Simulation summary

1. Cu2Al3 (P-3m1), C at a vacancy of Cu near Cu on Al's site, replacing one 1a Al atom: PBEsol (remark: not checked against measurements; may depend on the cell's size) E_f − E_f(C_i–V_Al), with V_Al on the 1a site -1.79 eV